First-principles data

Crystal; System; Method; Remark; Binding energy (positive if bound) relative to interstitial H 2.8 Å into the amorphous SiO2 (Fermi level at the CBM of orthorhombic Hf0.5Zr0.5O2) [eV]
O vacancy plus H close to the interface between orthorhombic-phase Hf0.5Zr0.5O2(100) and amorphous SiO2; distance from interface 1 into the amorphous SiO2: 1.9 Å; DFT-r2SCAN; "one site in one model; not checked against measurements"; 0.55